{"formula": "silicon carbide", "sg": "No. 194", "xc": "r²SCAN+rVV10", "remark": "doubtful: it includes the strain energy of another functional's geometry", "energy per atom referenced to the R3m structure [meV per atom]": 840.1}